DFT results

r2SCAN gives MoNi2Ga [P4/mmm] (on the lattice of MoNi2Al) an electrical resistivity at 300 K of 19.3 μΩ cm. PBEsol predicts that Al3NiZnIrZr3 [P-6, No. 174] has an average volume per atom of 16.6 Å³ per atom. rVV10 predicts that Ga2InTe2Se [Cm, No. 8] (+3% (001) biaxial strain, out-of-plane dimension fixed) (remark: without LO-TO splitting) has a maximum zone-center phonon frequency (no LO-TO splitting) of 248 cm-1. SevenNet-0 (machine-learned potential) predicts that In3ZnLa2 [Cm, No. 8] has an average volume per atom of 27.3 Å³ per atom. MACE-MPA-0 (machine-learned potential) gives Y2Ti3MnAl4C2 [Fmmm] (remark: not the ground state; without LO-TO splitting) a maximum zone-center phonon frequency (no LO-TO splitting) of 639 cm-1. r2SCAN predicts that BiTlAg2Cl6 [R3, No. 146] has an ε(0) of 13.4. r²SCAN+rVV10 gives Sc3FeO [Pm-3m] (-0.5% biaxial strain in the (111) plane) an average DOS within approximately ±0.2 eV of the Fermi level of 0.932 states/eV per atom, a DOS spin polarization near E_F of 40.91 %, a maximum local spin moment of 2.852 μ_B, an E(ε) − E(0) of 0.529 meV atom⁻¹ and a half-trace of the in-plane stress tensor (compression negative) of -1.119 GPa. r2SCAN gives Mo2InTlO8 [P-3m1, No. 164] a hole effective mass (harmonic mean over directions) of 1.984 m0. r²SCAN+D3(BJ) predicts that K2CaCl4 [C2/m] has a computed energy band gap of 5.71 eV. AM05 gives NiVCaSb2 [F222, No. 22] a computed energy band gap of 0.00 eV. MACE-MPA-0 (machine-learned potential) predicts that Pb2HgICl3 [Cm, No. 8] (remark: doubtful: it relaxed to a cell whose proportions differ from the given one's by over 8%) has a formation energy of -0.99 eV per atom. r²SCAN+D3(BJ) predicts that ordered Sn0.5Si0.25Ge0.25Se2 [P-1, No. 2] (remark: doubtful) has a hole effective mass (harmonic mean over directions) of 0.437 m0.